Calculated properties

With HISS, we obtain for a (100)-oriented surface of ZrMn2B2 (I4/mmm) (d_slab = 10.1 Å) (remark: doubtful) a vacuum work function of 4.14 eV.
With DFT-PBEsol, we obtain for a (100)-oriented surface of LaNiRhSn2 (P4/nmm) (d_slab = 8.8 Å) a vacuum work function of 4.10 eV.
Calculations on a (100)-oriented surface of In2Sn (C2/m) (d_slab = 10.0 Å) with MS-B86bl yield a vacuum work function of 3.72 eV.
Calculations on a (11-20) film of La2PtPd (about 8 Å thick ({110} on the underlying cubic axes), with Lu for the outermost La) with SOGGA yield a vacuum work function of 3.82 eV.
Calculations on a (110)-oriented film of La5AgZn4 (about 8 Å thick, with copper in place of the outermost silver) with DFT-PBEsol yield a vacuum work function of 3.14 eV.
With DFT-r2SCAN, we obtain for a (100)-oriented surface of Pt4CuAl3 (Fmmm) (d_slab = 5.9 Å) a vacuum work function of 4.81 eV.
Calculations on a (0001)-oriented surface of V4Mo (R-3m) (d_slab = 4.3 Å) with vdW-DF2 yield a vacuum work function of 3.34 eV.
Calculations on a (100)-oriented surface of CaLa2Pt2 (P4/mbm) (d_slab = 4.0 Å) with DFT-PBEsol yield a vacuum work function of 2.31 eV.
Calculations on a (10-10)-oriented film of Sc2Co3Al (≈9-Å-thick layer with the outermost Co substituted by Fe, indices in the ordered crystal's lattice basis) with DFT-PBEsol yield a vacuum work function of 3.43 eV.
Calculations on a (10-10)-oriented surface of Ni3Cu5In4 (P-3m1) (d_slab = 11.1 Å) with DFT-PBEsol yield a vacuum work function of 4.47 eV.
With DFT-HSE06, we obtain for a (001)-oriented surface of LaRuIn4 (Pmma) (d_slab = 14.8 Å) a vacuum work function of 3.34 eV.
With DFT-HSE06, we obtain for a (10-10)-oriented film of MoPd5 (~8 Å thick ({11-20} of the parent hexagonal lattice), outermost Pd replaced by Pt) a vacuum work function of 5.26 eV.